CInNbTa (space group P-3m1) by AM05 → formation energy per atom -0.5 eV per atom